Simulation summary

When interstitial H in amorphous InGaZnO4 (cooled at 270 K/ps) (charge -1, as a hydroxyl whose O is bonded to Ga at 2.03 Å, In at 2.26 Å, In at 2.27 Å, with the next O 1.6 Å from H) is calculated with r2SCAN (remark: a learned potential made the glass; this method's wavenumbers just missed their lab check), the harmonic O-H stretch wavenumber is 2788 cm-1, the O-H bond length is 1.012 Å and the Bader charge of H is 0.62 e.
When the H-H pair (H_i–H_i) in hexagonal BN (at the measured lattice, charge 0, nearly C2h symmetry) is calculated with r2SCAN, the bond length H-H (at the defect) is 0.733 Å and the net spin moment is 0 μB.
When the reaction O-H* + Ru(EtCp)2 → O-Ru(EtCp)* + EtCpH (Ru(EtCp)2 = bis(ethylcyclopentadienyl)ruthenium) at a full inhibitor layer of acetic acid (bound by AcOH + OH* → C2H3O2* + H2O; 3.4 per nm²), less one molecule per cell, on amorphous WO3 with 4.1 OH per nm² (a model of tungsten's native oxide) (1.46 nm² cell, gas at 10 Pa) is calculated with transition-state theory on rev-vdW-DF2//r2SCAN+rVV10 (remark: not checked against measurements; one patch of a glass that a learned potential made; the separated products may be too high; with estimated vibrations), the Arrhenius activation energy of desorption of the gaseous product (250 °C) is 0.72 eV and the log10 of the rate constant of desorption of the gaseous product in s⁻¹ (250 °C) is 12.6.
We ran r2SCAN+rVV10 on a slab of Pca2_1 ZrO2(111) in contact on both sides with the (111) surface of short-circuited nickel electrodes (6 cation planes thick, fcc Ni strained to fit the film, abrupt single-domain model, polarization counted from cubic fluorite, at the interface that the polarization points toward) (remark: not checked against measurements) and found that its areal density of contacts from the film's O to the electrode's Ni is 10.9 per nm², its shortest length of contacts from the film's O to the electrode's Ni is 1.97 Å, its mean length of contacts from the film's O to the electrode's Ni is 2.03 Å, its areal density of contacts from the film's Zr to the electrode's Ni is 32.8 per nm², its shortest length of contacts from the film's Zr to the electrode's Ni is 2.75 Å and its mean length of contacts from the film's Zr to the electrode's Ni is 3.09 Å.